Pt3NiSr2SiGe3 (P-4m2) by MACE-MPA-0 (machine-learned potential) -> mixing energy relative to Sr2NiPt3Si4 and Sr2NiPt3Ge4 in the P-4m2 structure 6.527 meV atom⁻¹